DFT results

[r²SCAN+rVV10] NiSeS [P213], (001) surface, 14.2 Å film: density of states within about 0.2 eV of the Fermi level = 0.703 states/eV per atom
[HSE06 hybrid DFT] triclinic K6CuSi2O8 [P-1], F-on-O substitution (F_O) (site 4 of 4), 1 out of 16: calculated widest gap near the Fermi level = 2.965 eV, calculated gap between filled and empty levels = 2.965 eV, net spin moment of the cell = 1 μB, largest spin moment on one atom = 0.683 μB
[r²SCAN+rVV10] tetragonal CoSn4 [I41/acd]: volume = 22.0 Å³ per atom
[r2SCAN meta-GGA] trigonal CdGeTeO6 [P312], (11-20) face, film thickness 5.1 Å: electron affinity = 5.89 eV
[r2SCAN meta-GGA] rhombohedral Au9In3BiSb2 [R3] (remark: doubtful: the cell and its end members may not have kept one structure): energy of mixing from Au3InBi and Au3InSb in the P3m1 structure = -2.066 meV/atom
[DFT-LDA] Sr4RuFeO8 [Cmmm]: density of states within about 0.4 eV of the Fermi level = 0.408 states/eV per atom, spin polarisation near the Fermi level = -13.48 %, largest spin moment on one atom = 3.286 μB
[HSE06 hybrid DFT] bct Sn [I4/mmm], (0 0 1) face, film thickness 11.8 Å: work function = 4.22 eV; vs measured: Sn (β (white), I41/amd): work function = 4.42 eV (photoelectric)
[r2SCAN meta-GGA] AgSnBi [R-3m], (11-20) surface, 4.5 Å film: mean distance to the nearest neighbour = 2.831 Å, distance between the film's outermost nuclei = 2.786 Å, shortest distance between two atoms = 2.686 Å
[PBEsol+DMFT] alpha-Fe, Ta at a substitutional site (Ta_Fe), 1 out of 32: largest lasting moment of a d shell in the paramagnet = 2.029 μB, largest instantaneous moment of a d shell = 2.479 μB
[PBEsol+SOC] Mn2Fe3Al4 [P-3m1], (10-10) surface, 7.1 Å film: calculated band gap = 0.00 eV
[DFT-LDA] K2FeGeTe4 [I-42m]: calculated gap between filled and empty levels = 0.036 eV
[HISS] trigonal In2Ga2SSe3 [P3m1]: calculated widest gap near the Fermi level = 1.837 eV, calculated gap between filled and empty levels = 1.837 eV
[vdW-DF-cx] Na2H6PtO6 [P-3]: formation energy = -1.23 eV per atom
[r2SCAN meta-GGA] Sn2Si9C [P3m1], P substituting for Si (site 6 of 9), 1 in 27: lattice constant a = 3.843 Å, lattice constant c = 19.15 Å, mean distance from the doped site to its 4 nearest neighbours = 2.339 Å, change in volume per atom = -0.398 %
[r²SCAN+D3(BJ)] monoclinic Ti2Br3ClI2 [Pm] (remark: doubtful: it includes the strain energy of another functional's geometry): energy of mixing from TiBr2I and TiCl2I in the Cmcm structure = -6.559 meV/atom
[DD-r²SCANH] rhombohedral KIBr2 [R-3m], Se-on-Br substitution (Se_Br), 1 out of 14 (remark: doubtful): calculated widest gap near the Fermi level = 2.810 eV
[r²SCAN+D3(BJ)-ATM] orthorhombic LaYPd2In4 [Amm2], (0 1 0) face, film thickness 9.1 Å (remark: doubtful: it includes the strain energy of another functional's geometry): surface energy = 1.24 J/m²
[mTASK] LiC2HO2 [P-1], (010) surface, 9.4 Å film: calculated band gap = 4.45 eV
[GGA-PBEsol] tetragonal CsCuF3 [I4/mcm], neutral vacant Cu site (Va_Cu), periodic cell with 30 atoms: density of states within about 0.4 eV of the Fermi level = 0.301 states/eV per atom
[r²SCAN+SOC] tetragonal TaPd [P4/mmm]: volume = 16.0 Å³ per atom
[GGA-PBEsol] TiSi2-type RuAl2, (1 0 0) face, film thickness 8.2 Å: surface energy = 2.60 J/m²
[HSE06 hybrid DFT] trigonal Ta2WCo9 [P-3m1], (0001) face, film thickness 18.6 Å: work function = 5.06 eV
[r2SCAN meta-GGA] tetragonal YNbAsO [P4/nmm], (1 0 0) face, film thickness 5.9 Å: work function = 3.65 eV
[HSE06 hybrid DFT] monoclinic InGa2AlAs4 [C2/m], neutral As-on-Ga antisite (As_Ga), periodic cell with 32 atoms: density of states within about 0.4 eV of the Fermi level = 0.275 states/eV per atom